First-principles data

[r2SCAN] layered hexagonal AlN doped with 16.7 cat% Dy, held flat, stress-free, Al40Dy8N48 SQS supercell, one configuration (remark: not checked against measurements): lattice constant a = 3.413 Å, lattice constant c = 4.369 Å
[r2SCAN+rVV10] wurtzite GaN with Zn on 25% of the cation sites and Hf on 25% of the cation sites, stress-free, one quasi-random Ga24Zn12Hf12N48 cell, uniform polarization reversal through the layered hexagonal structure: mean travel of the anions relative to the cations = 1.191 Å, effective charge of an anion over its travel = -2.98 e
[r2SCAN] rutile SnO2 [P42/mnm], Cd on Sn's site (remark: the spin is unsure): unpaired electrons (charge 0) = 2, unpaired electrons (charge -1) = 1, unpaired electrons (charge -2) = 0.0, local moment on the Cd atom (charge 0, in its PAW sphere) = 0.23 μB, local moment on the Cd atom (charge -1, in its PAW sphere) = 0.14 μB
[rev-vdW-DF2] H atom adsorbed on Ru(0001) at an O precoverage of 5.9 nm⁻², A = 1.02 nm² (remark: this method missed its lab check on clean surfaces): formation energy (against H2(g)) = -0.31 eV, change in adsorption energy from the clean surface (positive if weaker) = 0.30 eV
[ωB97M-V/SMD//B3LYP-D4 with 12 explicit outer waters] monoanion [GeF3]⁻ in water solution, singlet, trigonal-pyramidal structure: total intrinsic atomic orbital charge on the outer waters = -0.25 e
[transition-state theory on optB88-vdW//r2SCAN+rVV10] clean TiN(100) surface, reaction [C4H9S]* + HfCl4 → Cl* + [C4H9S]HfCl3 at a full inhibitor layer of butanethiol (bound by BuSH → C4H9S* + ½ H2; 5.6 per nm²), 1.78 nm² surface unit cell, gas-phase pressure of 10 Pa (remark: not checked against measurements; from a constrained structure, not a true saddle; in the adsorbed product the ligand only bridges to the surface; other bonds change too; the reference layer relaxed to a lower form; the top may be a constrained point on the way into the layer; with estimated vibrations): log10 of the net rate per site in s⁻¹, ignoring competing reactions (150 °C) = -29.5, log10 of the net rate per site in s⁻¹, ignoring competing reactions (250 °C) = -24.0, log10 of the net rate per site in s⁻¹, ignoring competing reactions (350 °C) = -20.2
[r2SCAN-D4//ωB97X-D3(BJ)] TaS → Ta + S (gas phase) (remark: not checked against measurements; includes a large, rough spin-orbit shift; a ground state's spin is unsure; an atom's spin-orbit lowering may be too small): bond dissociation energy at 0 K = 5.56 eV
[HSE06 on r2SCAN geometries] InGaZnO4 (R3m) with Ta on 25% of the Ga sites (3.1×10²¹ cm⁻³), crystal with Ga and Zn in separate layers, periodic array of neutral dopants, at the undoped r2SCAN lattice, no spin-orbit coupling (remark: not checked against measurements; dopant states pin the Fermi level, so the carrier count is an estimate): mean energy of the lowest minority-spin Ta d level in the conduction band (above the valence band edge) = 5.61 eV, bottom of the lowest minority-spin Ta d level in the conduction band (above the valence band edge) = 5.58 eV, top of the lowest minority-spin Ta d level in the conduction band (above the valence band edge) = 5.69 eV, filling of the lowest minority-spin Ta d level in the conduction band = 0.0 %, share on Ta of the lowest minority-spin Ta d level in the conduction band = 62 %
[PBEsol ΔSCF on r2SCAN+rVV10 geometries] clean, distorted cubic TaN(100) surface, Cl atom (bonded to Ta of the surface; Cl-surface Ta 2.35 Å) of reacted Cl2 (split into 2 × Cl (on Ta)), at a coverage of 0.65/nm² (remark: not checked against measurements; the thin slab distorts; the surface is metastable, as it has a lower form; the slab is probably too thin, so it may be 0.4 eV off; other products may be lower): core-level Cl 2p3/2 binding-energy shift (relative to Cl bonded to Cl in gaseous Cl2, after adding the adsorbate-free surface's work function) = -5.43 eV
[r2SCAN+rVV10 on rev-vdW-DF2 geometries] adsorbate-free Cu(111) surface, ordered monolayer of the phosphonic acid C2H7O3P (R-PO(OH)2 → RPO3H* + ½ H2, R = ethyl) (remark: this kind of calculation missed its lab check): packing density with the lowest energy per molecule (out of 3.64, 4.55 and 5.21) = 4.55 molecules/nm²
[HSE06] 4H-CSi, K_Si defect, 2a site, CN = 4 (C), d_avg = 1.88 Å: highest stable charge = 1 e, lowest stable charge = -3 e
[rev-vdW-DF2//r2SCAN+rVV10] Pt(111) (clean surface), reaction MoO2Cl2 → MoO2Cl* + Cl* at a full inhibitor layer of acetylacetone (enol) (bound by Hacac → C5H7O2* + ½ H2; 2.4 per nm²), supercell area of 1.67 nm² (remark: not checked against measurements; a higher saddle may lie on the way; an unconfirmed saddle; the inhibitors move aside, over an unknown barrier): transition-state energy (relative to the separated reactants) = -0.14 eV, activation barrier (from the adsorbed state) = 0.47 eV, shift of the transition-state energy by the inhibitor (inhibited less uninhibited surface, each at its best site) = 0.96 eV
[r2SCAN+rVV10] amorphous Al2O3 with 7.2 OH per nm², C atom (bonded to 3 H and C) of intact adsorbed EtCOOH, coverage 0.90 per nm² (remark: one small patch, and a learned potential made the glass; the surface is metastable, as it has a lower form): bond length C-H = 1.09 Å, bond length C-C = 1.52 Å, height above the adsorbate-free surface's top heavy atom = 1.6 Å
[r2SCAN] vacancy-compensated Al-doped Pca2₁ Hf0.5Zr0.5O2, Al on 6.25% of cation sites and vacancies on 1.56% of O sites, (111) film with ε_xx = ε_yy = +1% in the film plane, one Hf15Zr15Al2O63 SQS supercell, homogeneous reversal, former spacer layers carrying the polarization afterwards and former polar layers acting as spacers (remark: the same calculation in r2SCAN+rVV10 missed its lab check; another path to the same state is lower; real films switch at far lower fields): intrinsic coercive field from the path's steepest slope (forward) = 9.4 MV/cm, intrinsic coercive field from the path's steepest slope (backward) = 5.7 MV/cm
[r2SCAN + Landauer transport] the Σ25 (430)[001] symmetric tilt grain boundary in rock-salt ZrN (remark: this method missed its lab check on pure metals' clean boundaries; may depend on the cell's size; may not be converged): specific resistance = 0.688 fΩ m², mean electron reflection probability = 43.7 %, Landauer conductance per area = 0.6358 ×10¹⁵ S/m²
[r2SCAN] oxygen vacancy near the a-SiO2/a-InGaZnO4 interface (model 2), 3.4 Å from interface 2 on the amorphous InGaZnO4 side (remark: one site in one model; the glass itself may hold the carrier; includes a wider rearrangement of the stack; a lower structure may be missing; the same calculation in HSE06 missed its lab check): transition level above valence band of amorphous InGaZnO4 (+2/0) = 1.36 eV
[LDA] zinc-blende-type Ga0.75Sc0.25N alloyed with Lu at a cation fraction of 12.5%, stress-free, Ga30Sc12Lu6N48 SQS supercell, one configuration (remark: not checked against measurements): lattice constant a = 4.614 Å
[r2SCAN+rVV10] methylated a-SiO2 representing SiOCH, with surface densities of 2.8 nm⁻² for Si-CH3 and 1.4 nm⁻² for OH, bis(ethylcyclopentadienyl)ruthenium adsorbed on a full inhibitor layer of hexamethyldisilazane (bound by SiMe3(NHSiMe3) + H* → SiC3H9* + SiC3H11N; 0.7 per nm²), supercell area of 1.45 nm² (remark: not checked against measurements; one patch of a glass that a learned potential made; the slab may have a lower form): molecular adsorption energy (negative if bound) = -0.72 eV
[vdW-DF2] trifluoroacetylacetone (enol) adsorbed on bare W(110), associative (non-dissociative) adsorption at 0.88 nm⁻² (remark: the same calculation in r2SCAN+rVV10 missed its lab check): adsorption energy (negative if bound) = -1.73 eV
[RPBE on rescaled rev-vdW-DF2 geometries] layer of atomic O on the Al/Ni-terminated NiAl(110) surface, O at a coverage of 5.7 × 10¹⁸ atoms m⁻² (remark: the same calculation in rev-vdW-DF2 missed its lab check on pure metals; metastable, as a structure with another adatom moved lies lower): mean adsorption energy per O atom (O taken from gaseous H2O minus H2, negative if exothermic) = -0.68 eV
[RPBE//rev-vdW-DF2] MoO2Br adsorbed on Mo/N-terminated β-Mo2N(001) (remark: the same calculation in rev-vdW-DF2 missed its lab check on binding energies): harmonic free energy of adsorption at 10 Pa (200 °C) = -2.36 eV, harmonic free energy of adsorption at 10 Pa (300 °C) = -2.05 eV, harmonic free energy of adsorption at 10 Pa (400 °C) = -1.75 eV
[HSE06] monoclinic HfO2, Ru_Hf defect, charge +2, spin 1, about C1 symmetry, nucleus: O with 1 Ru at 1.91 Å and 2 Hf at 2.19 Å, 1.91 Å from the atom with the most spin: net p spin on the atom (in its PAW sphere) = 0.170 electrons
[r2SCAN-D4//ωB97X-D3(BJ)] gas-phase dissociative electron attachment e⁻ + GeMe2Et → GeMe2 + C2H5⁻ (remark: not checked against measurements; a structure keeps a stray imaginary mode): thermochemical threshold energy at 0 K = 2.31 eV
[PBEsol (partly with r2SCAN force constants) + T-matrix and Boltzmann transport] AsIn, Sn_In defect, +1 charge state, 1 × 10²⁰ defects per cm³, excluding phonon scattering by free carriers (remark: the same calculation in r2SCAN missed its lab check on dopants that give free carriers; the host's gap nearly or wholly closes in this functional): mean phonon-defect scattering rate from the mass change alone (0.5 THz) = 9.3e-05 ns⁻¹, mean phonon-defect scattering rate from the mass change alone (1 THz) = 0.0035 ns⁻¹, mean phonon-defect scattering rate from the mass change alone (1.5 THz) = 0.077 ns⁻¹, mean phonon-defect scattering rate from the mass change alone (2 THz) = 0.059 ns⁻¹
[HSE06-D3(BJ)//r2SCAN+rVV10] H-terminated Si(100)-(2×1), one H per surface dimer atom, reaction Si-H* + MoCp2H2 → Si-MoH(C5H5)2* + H2 (MoCp2H2 = bis(cyclopentadienyl)dihydridomolybdenum), supercell area of 1.18 nm² (remark: r2SCAN+rVV10 missed its lab check on barriers): activation barrier (from the adsorbed state) = 1.60 eV, transition-state energy (relative to the separated reactants) = 0.96 eV
[HSE06] Cl_O defect in a-In-Ga-Zn-O with a cation ratio of In:Ga:Zn = 3:1:1, O site originally coordinated by two Ga at 1.85 and 1.95 Å and one In at 2.16 Å (remark: a learned potential made the glass; not checked against measurements; one site in one model): transition level below conduction band (+1/-1) = -1.60 eV
[B2GP-PLYP-D3(BJ)//ωB97X-D3(BJ)] gas-phase dissociative ionization e⁻ + ZnEt(NEtMe) → Zn(NEtMe)⁺ + C2H5 + 2 e⁻ (remark: not checked against measurements): thermochemical threshold energy at 0 K = 10.11 eV
[LAK with a full core hole on r2SCAN geometries] amorphous mixed oxide of indium, gallium and zinc in the atomic proportions 1:1:4, O atom (neighbours Zn at 1.89 Å (which has 4 O), Zn at 1.99 Å (4 O), Zn at 2.03 Å (4 O), Zn at 2.08 Å (4 O)), quenched structure 4, no defects, broadening of 1 eV, energy axis shifted so the ZnO peak matches experiment (remark: not checked against measurements; a learned potential made the glass): peak cross-section of the O K-edge absorption (1st of 2 peaks) = 1.10 Mb, peak cross-section of the O K-edge absorption (2nd of 2 peaks) = 0.52 Mb
[HSE06 on r2SCAN geometries] amorphous Ga2O3, O atom (bonded to 4 Ga; 3.53 Å from the defect) at an O vacancy holding one H (charge -1; as H on metal; the missing O was bonded to 3 Ga; nearest metals Ga at 1.3 Å, Ga at 1.6 Å, Ga at 2.6 Å, Ga at 3.5 Å and Ga at 3.5 Å) (remark: such values missed their lab check; a learned potential made the glass; metals trap two of the electrons, and in HSE06 such forms are almost never as stable as charge +1): quadrupole coupling C_Q of ¹⁷O = 2.94 MHz
[ωB97M-V/SMD//B3LYP-D4] aqueous-phase scission of the silicon–tin bond in Si(OH)3-SnH3 (a molecular model for SiGeSn) by HF, associative pathway, 3 additional explicit waters, etchant concentration 1 mol/L (remark: this method missed its lab check): Gibbs energy of the reactant complex relative to the separated reactants (25 °C) = 19.8 kJ/mol, Gibbs energy of the first transition state relative to the separated reactants (Si-F forms and H transfer, 25 °C) = 52.9 kJ/mol, Gibbs energy of the first intermediate relative to the separated reactants (adduct, 25 °C) = 37.3 kJ/mol, Gibbs energy of the second transition state relative to the separated reactants (Si-Sn breaks, 25 °C) = 39.8 kJ/mol, Gibbs energy of the second intermediate relative to the separated reactants (with the bond broken and a new group on the center, 25 °C) = 5.6 kJ/mol, Gibbs energy of the third transition state relative to the separated reactants (H transfer, 25 °C) = 9.5 kJ/mol
[r2SCAN] amorphous InGaZnO4 generated with a cooling rate of 270 K/ps, In atom (bonded to 6 O; 3.82 Å from the defect) at an O vacancy holding one H (charge -1; as H on metal; the missing O was bonded to 2 In and 1 Ga; nearest metals In at 1.8 Å, Ga at 2.1 Å, In at 2.4 Å, In at 3.5 Å and Ga at 3.5 Å) (remark: such values missed their lab check, which had only other elements; a learned potential made the glass; it may ionize in a larger cell; metals trap two of the electrons, and in HSE06 such forms are almost never as stable as charge +1): quadrupole coupling C_Q of ¹¹⁵In = 227 MHz, field-gradient asymmetry η = 0.36
[r2SCAN+rVV10] 4-atom aluminum nucleus on clean WC(0001) (W-terminated), most stable three-dimensional or standing geometry: shortest Al-Al distance within the cluster = 2.55 Å, shortest distance to a surface W atom = 2.61 Å, net Hirshfeld spin moment on the cluster = 0.0 μB, adhesion energy against the free cluster frozen in this shape (positive if bound) = 9.37 eV